Computed values

At the r²SCAN level, LiAgSnCl6 (P-31c) shows an electron occupation of the 4d subshell per silver atom of 9.9, an occupied Ag 4d band center relative to the valence band maximum of -1.46 eV, an electron occupation of the 5s subshell per tin atom of 1.1, an occupied Sn 5s band center relative to the valence band maximum of -8.42 eV, an electron occupation of the 5p subshell per tin atom of 1.7 and an electron occupation of the 3p subshell per chlorine atom of 5.5. According to r²SCAN, Mo3MnB3 (Cmcm) has a magnetization of 0.32 T and a spin polarization at the Fermi level of -6 %. At the r²SCAN level, NdAlO3 (R-3c) shows an average Bader charge of Nd of 2.20 e, an average Bader charge of Al of 2.59 e and an average Bader charge of O of -1.60 e. According to r²SCAN+rVV10, NaLiTeSe3 (P21/m) has an electron occupation of the 5s subshell per tellurium atom of 2.0, an occupied Te 5s band center relative to the valence band maximum of -11.17 eV, an electron occupation of the 5p subshell per tellurium atom of 3.2, an electron occupation of the 4p subshell per selenium atom of 4.8 and an occupied Se 4p band center relative to the valence band maximum of -1.87 eV. At the r²SCAN+rVV10 level, Hg<sub>2</sub>LaKCl<sub>8</sub> (P-1) shows a mean atoms-in-molecules (AIM) basin volume for K of 21.3 Å3, a mean atoms-in-molecules (AIM) basin volume for La of 21.0 Å3, a mean atoms-in-molecules (AIM) basin volume for Hg of 22.9 Å3 and a mean atoms-in-molecules (AIM) basin volume for Cl of 33.1 Å3. According to r²SCAN, PtCo<sub>3</sub>Mn<sub>4</sub> (Pmmm) has a bulk modulus K of 194 GPa. According to HSE06, TcBaH<sub>9</sub> (P6<sub>3</sub>/mmc) has a theoretical E<sub>g</sub> (direct) of 4.50 eV and a theoretical band-gap energy (incl. SOC) of 4.43 eV. At the HSE06 level, NpSr<sub>2</sub>Se<sub>4</sub> (Pbam) shows a theoretical E<sub>gap</sub> of 2.2 eV. According to r²SCAN, SnAlO<sub>3</sub> (P-31m) has a theoretical E<sub>g</sub> (direct) of 2.64 eV and a theoretical band-gap energy (incl. SOC) of 2.64 eV. According to r²SCAN, K2Ca2IrO6 (C2/m) has a magnitude of m<sub>s</sub>(Ir) with SOC of 1.14 Bohr magnetons and a magnitude of m<sub>s</sub>(O) with SOC of 0.17 Bohr magnetons. At the r²SCAN level, ZrIr5Al4 (P4/mmm) shows a bulk modulus K of 243 GPa. According to r²SCAN, GaZn<sub>6</sub>Ag (Amm2) has a DOS at E<sub>F</sub> of 0.27 per eV per atom. At the r²SCAN level, La2CoAgGa (P21/m) shows a C11 of 43.2 GPa, a C12 of 40.2 GPa, a C13 of 26.8 GPa, a C22 of 94.3 GPa, a C23 of 43.8 GPa and a C33 of 59.9 GPa. According to r²SCAN, YAu3Ga3 (P21/m) has a main component V<sub>zz</sub> of the EFG tensor at Y of 4.27 ×10²¹ V/m² and a η of the EFG at Y of 0.39. According to r²SCAN, Ti<sub>3</sub>Eu<sub>2</sub>Na<sub>2</sub>O<sub>10</sub> (I4/mmm) has a volume of 12 Å^3/atom. At the r²SCAN+rVV10 level, Rb3Dy3HfS8 (R-3m) shows a volume of 28 Å^3/atom. According to r²SCAN+SOC, NaMgGaS<sub>3</sub>O<sub>12</sub> (R3c) has a VB spin splitting of 0.00 meV and a spin-splitting energy ΔE (CB) of 0.00 meV. According to r²SCAN, Y<sub>4</sub>InC<sub>2</sub>Bi (P-6m2) has a C11 of 147 GPa, a C12 of 52.7 GPa, a C13 of 39.5 GPa, a C33 of 156 GPa and a C44 of 42.5 GPa. At the r²SCAN+rVV10 level, Ag3AsSe4 (Pmn21) shows a DOS effective mass m<sub>d</sub>* of the conduction band of 0.14 m0, an electron effective density of states (Nc) at room temperature of 1.4e+18 cm^-3, an energy separation to the next conduction band of 0.55 eV, a m<sub>h</sub>* of 1.1 m0, an effective hole mass for density of states calculations of 2.4 m0 and an effective density of states for holes at room temperature of 9.5e+19 cm^-3. According to r²SCAN, CdZn7Se8 (F-43m) has a DOS effective mass m<sub>d</sub>* of the conduction band of 0.13 m0, an electron effective density of states (Nc) at room temperature of 1.1e+18 cm^-3, an energy separation to the next conduction band of 1.18 eV, a m<sub>h</sub>* of 0.71 m0, an effective hole mass for density of states calculations of 2.2 m0 and an effective density of states for holes at room temperature of 8e+19 cm^-3. According to r²SCAN, GaRuNb (P-62m) has an electron occupation of the 4p subshell per gallium atom of 2.2 and a barycentre of the filled part of the Ga 4p band referenced to the Fermi energy of -3.24 eV. According to r²SCAN, ZnPdIrZr (I-4m2) has a C11 of 233 GPa, a C12 of 157 GPa, a C13 of 164 GPa, a C33 of 262 GPa, a C44 of 86.6 GPa and a C66 of 111 GPa. At the r²SCAN level, mu-Fe<sub>7</sub>Nb<sub>6</sub> shows a shortest Fe–Fe bond length of 2.45 Å, a shortest Nb–Nb bond length of 2.54 Å and a shortest Nb–Fe distance of 2.74 Å. According to r²SCAN+rVV10, C6H4BrNO (P21/c) has a splitting of the top two valence bands of 0.00 eV. At the r²SCAN level, iron diboride (FeB<sub>2</sub>) (Pmmn) shows a maximum ρλ over the transport axes of 47.0 ×10⁻¹⁶ Ω m². According to r²SCAN+rVV10, Y<sub>2</sub>SbP (R-3m) (remark: metallic, and in good metals electrons carry most of the heat) has a Pugh's ductility index (B/G) of 1.56, a longitudinal acoustic velocity of 5.21 km/s, a shear-wave speed c<sub>s</sub> of 3.07 km/s, a Debye sound velocity v<sub>D</sub> of 3.40 km/s, a Debye temperature T<sub>D</sub> of 342 K and a minimum lattice thermal conductivity κ<sub>min</sub> of 0.72 W/(m·K). According to r²SCAN+U, Sr<sub>3</sub>CeC<sub>3</sub>O<sub>13</sub>P (R3m) has a shortest C–O distance of 1.28 Å, a shortest P–O distance of 1.53 Å, a shortest Ce–O distance of 2.39 Å and a shortest Sr–O distance of 2.50 Å. According to r²SCAN, Cu<sub>2</sub>Mg<sub>2</sub>LaGe<sub>2</sub> (R-3m) has a magnitude of e²qQ/h at the Mg site of 1.83 MHz, a maximum magnesium nuclear quadrupole resonance (NQR) frequency of 0.550 MHz, a main component V<sub>zz</sub> of the EFG tensor at Cu of 3.80 ×10²¹ V/m², a η of the EFG at Cu of 0.00, a magnitude of e²qQ/h at the Cu site of 20.2 MHz and a maximum copper nuclear quadrupole resonance (NQR) frequency of 10.1 MHz. At the r²SCAN level, TiTl<sub>2</sub>O<sub>3</sub> (Pnma) shows a hole effective mass along [001] of 2.4 m0, a m<sub>h</sub>* along a of 2.8 m0 and a hole effective mass along b of 8.1 m0. According to r²SCAN, Sr2Pt6GaGe (C2/m) has an electron occupation of the 4s subshell per germanium atom of 1.4, a barycentre of the filled part of the Ge 4s band referenced to the Fermi energy of -9.65 eV, an electron occupation of the 4p subshell per germanium atom of 2.9 and a barycentre of the filled part of the Ge 4p band referenced to the Fermi energy of -4.04 eV. At the r²SCAN+rVV10 level, LaKSiTe<sub>4</sub> (P2<sub>1</sub>) shows an average electron effective mass of 1.10 m0. According to r²SCAN+SOC, orthorhombic TaCs₃Te₂S₂ (Fmm2) has a VB spin splitting of 17 meV, a valence-band spin-splitting constant of 0.10 eV Å, a spin-splitting energy ΔE (CB) of 10 meV and a conduction band spin splitting parameter α<sub>c</sub> of 0.25 eV Å.